Compound; Space group; Method; Remark; Formation energy [eV/atom]
yttrium gallium aluminum nitride YGaAl₆N₈; C2/m; PBE; doubtful: it includes the strain energy of another functional's geometry; -1.1
Pb₂SnS₂Se; P3m1; PBE; -; -0.5
Sr3Tc2O8; R-3m; LAK; doubtful: it includes the strain energy of another functional's geometry; -2.4
Fe₂PO₅; Imma; PBEsol; -; -1.7
magnesium cadmium zinc oxide MgCd₂Zn₃O₆; C222; PBE; -; -1.5
manganese vanadium niobium oxide Mn₂VNbO₆; R3; PBEsol; not the ground state; -2.0
GeSi₅N₈; I4̄; PBE; -; -0.8
BaNbO3; P63/mmc; LDA; doubtful: it includes the strain energy of another functional's geometry; -3.1